Calculated properties

crystal, case, functional, remark, C44 [GPa], C55 [GPa], C66 [GPa]
polar orthorhombic (Pca21) ZrO2 with Zn on 3.12% of the cation sites and compensating vacancies on 1.56% of the O sites, "(111) film at +2% biaxial strain, one quasi-random Zr31ZnO63 cell, single domain, axis 1 the long one and 3 along the polarization as counted from fluorite", PBEsol, not checked against measurements, 66, 54, 86
polar orthorhombic (Pca21) Hf0.5Zr0.5O2 with Sc on 6.25% of the cation sites and compensating vacancies on 1.56% of the O sites, "(001) film at +3% biaxial strain, one quasi-random Hf15Zr15Sc2O63 cell, single domain, axis 1 the long one and 3 along the polarization as counted from fluorite", PBEsol, not checked against measurements, 72, 48, 81
HfO2 (Pca2₁) doped with Te at 12.5% of the cation sublattice, "fully relaxed, one Hf28Te4O64 special quasirandom structure (SQS), single-domain, x_1 along the long axis and x_3 along P, with P referenced to fluorite", LDA, not checked against measurements, 95, 99, 126
"polar orthorhombic (Pca21) ZrO2 with Y on 12.5% of the cation sites and compensating vacancies on 3.12% of the O sites, with the dopants filling adjacent cation planes in turn, normal to the polar phase's c axis", "stress-free, Zr28Y4O62 cell, single domain, axis 1 the long one and 3 along the polarization as counted from fluorite", HSE06, not checked against measurements; the polar phase is strongly distorted, 66, 58, 77